First-principles data

At the PBEsol level, hexagonal Ca3SeC3 in P-6m2 shows a Debye temperature from elastic constants of 404.4 K. At the r2SCAN level, trigonal CdZn2Te3 in P31m shows a cell volume per atom of 30.7 Å^3/atom. At the PBEsol level, trigonal HfTiSnO6 in P312 (under 1.5 GPa pressure) shows a cell volume per atom of 11.3 Å^3/atom. According to HISS+SOC, trigonal Al3PSb2 in P3m1 has a cell volume per atom of 25.9 Å^3/atom. At the PET-OMAD-S (machine-learned potential) level, RhAu3 in Pm-3m shows a cell volume per atom of 16.0 Å^3/atom. According to r2SCAN+D3(BJ), CsLiZnS2 in I-4m2 (remark: without LO-TO splitting) has a highest phonon wavenumber at q = 0 (without LO–TO splitting) of 425 cm^-1. According to mBEEF, trigonal MgTiTeO6 in P312 has a formation enthalpy of -2.34 eV per atom. According to r2SCAN+rVV10, orthorhombic Ba2SrCaS4 in Cmmm (remark: doubtful: it includes the strain energy of another functional's geometry) has a formation enthalpy of -2.43 eV per atom. At the PBEsol level, Be5Pt in F-43m (-2.4% biaxial strain in the (001) plane) shows a cell volume per atom of 8.4 Å^3/atom. According to PBEsol, monoclinic Na2LiAgBe4Sb4 in C2/m has an isotropic aggregate VS of 2.152 km/s and a Debye temperature from elastic constants of 262.9 K. At the PBEsol level, trigonal LaMnSbO6 in P312 (ε_biax = -3% in the (10-10) plane) (remark: without LO-TO splitting) shows a highest phonon wavenumber at q = 0 (without LO–TO splitting) of 693 cm^-1. According to EV93, tetragonal NaAg4Br5 in I4/mmm (in the NaAg4Cl5 lattice) has a computed direct gap Eg,dir of 3.123 eV.